Cd2SnGeP3As (space group Cm) by MACE-MPA-0 (machine-learned potential) => volume 25.4 Å³/atom